r²SCAN+rVV10 run on O adsorbed on clean Ru(101̄0), coverage 8.7 nm⁻², 0.92 nm² cell (remark: from a provisional projection; r2SCAN+rVV10's magnetism here may be an artefact) finished: initial mean ICOHP of intact Ru–Ru backbonds, surface Ru later bonded to 1 added O = -1.56 eV, mean ICOHP of remaining ruthenium–ruthenium back bonds after the modification at surface Ru attached to 1 added O = -1.46 eV
r²SCAN+rVV10 run on Cl-covered RuAl(110) at a coverage of 4.0 Cl atoms/nm², starting from the clean surface, 1.00 nm² cell (remark: from a provisional projection; r2SCAN+rVV10's magnetism here may be an artefact) finished: baseline mean ICOHP per surviving Al–Ru back bond, prior to modification, surface Al that goes on to bond 1 added Cl = -1.89 eV, bond-averaged ICOHP for intact back bonds from surface Al with 1 added Cl to neighboring Ru, after modification = -1.72 eV